First-principles data

formula  case  functional  remark  reaction energy (each species adsorbed separately) [eV]
reaction Ru(dmbd)(CO)2* → Ru(CO)2* + dmbd* on Ru(10-11)  dmbd: 2,3-dimethylbutadiene  optB88-vdW//rev-vdW-DF2  this method puts whole depositions too far uphill  -0.36